Simulation summary

Task: estimate the HSE06 ΔSCF on r2SCAN+rVV10 geometries result for a surface O atom (bonded to H and Si, and to Ga of the adsorbate; donating an H bond to O; 0.1 Å below the adsorbate-free surface's top heavy atom) beside intact adsorbed GaI3 on α-cristobalite SiO2(101) with 4.9 single silanols per nm² (coverage 0.61 per nm²) (remark: its lab check passed, but had no case like this).
Answer: core-level O 1s binding energy (from the vacuum level of the adsorbate-free surface, calibrated to one measured line) 539.28 eV and core-level O 1s binding-energy shift (relative to the substrate's own line) 1.33 eV

Task: estimate the PBEsol ΔSCF on r2SCAN+rVV10 geometries result for an O atom (in C4H10AlO; bonded to C and Al, and to Al of the surface) of reacted AlMe2(OiPr) (split into C4H10AlO (on Al and N) and CH3 (on Al)) on bare (10-10) face of AlN (coverage 0.59 per nm²) (remark: its lab check passed, but had no case like this; other products may be lower).
Answer: core-level O 1s binding energy (from the vacuum level of the adsorbate-free surface, calibrated to one measured line) 537.32 eV

Q: What does HSE06 ΔSCF on r2SCAN+rVV10 geometries give for a surface O atom (bonded to 2 Ta, and to Al of the adsorbate; 2.2 Å below the adsorbate-free surface's top heavy atom) beside the adsorbed product of the step O-H* + O-AlMe(OiPr)* → (O)2Al(OiPr)* + CH4 (earlier: AlMe2(OiPr) monomer binds at O-H and loses Me as CH4) on amorphous Ta₂O₅ with 4.7 OH groups/nm² (coverage 0.79 per nm²) (remark: its lab check passed, but had no case like this; one small patch, and a learned potential made the glass; the surface is metastable, as it has a lower form; the product may have lower forms)?
A: The core-level O 1s binding energy (from the vacuum level of the adsorbate-free surface, calibrated to one measured line) is 535.64 eV and the core-level O 1s binding-energy shift (relative to the substrate's own line) is 0.32 eV.

Task: estimate the HSE06 ΔSCF result for an added O atom (bonded to 4 Ga at 2.03 to 2.06 Å; 1.6 Å into the GaN from the interface at the Ga face (0001) of GaN) at an N vacancy with added O (charge +1; 1.6 Å into the GaN from the interface at the Ga face (0001) of GaN) in a stack of fully strained Al₀.₂₅Ga₀.₇₅N on (0001) GaN (remark: atoms' shifts narrowly missed their lab check; one small model of the interface; the alloy is an ordered stand-in).
Answer: core-level O 1s binding energy (from the valence band maximum of GaN, calibrated to one measured line) 530.28 eV